[Meep, on r2SCAN+rVV10] AgRh3Se8 in R-3: wire-grid polarization extinction ratio (PER) at 365 nm = 32.4 dB, transmittance of the wire-grid polarizer at 365 nm = 65 %
[r2SCAN+rVV10] β-beryllium chloride: calculated band gap = 6.8 eV